DFT results

We ran ωB97X-D3(BJ) on the gas-phase oxidative addition RhH(CO)3 + HF → RhH2F(CO)3 and found that its F–H distance in the product (broken bond) is 2.49 angstrom, its Mayer bond order of the broken F-H bond in the product is 0.00, its interatomic distance R(Rh-F) of the newly created bond in the product is 1.98 angstrom, its Mayer bond order of the product's new rhodium–fluorine bond is 0.64, its interatomic distance R(Rh-H) of the newly created bond in the product is 1.55 angstrom and its Mayer bond order of the product's new rhodium–hydrogen bond is 0.86.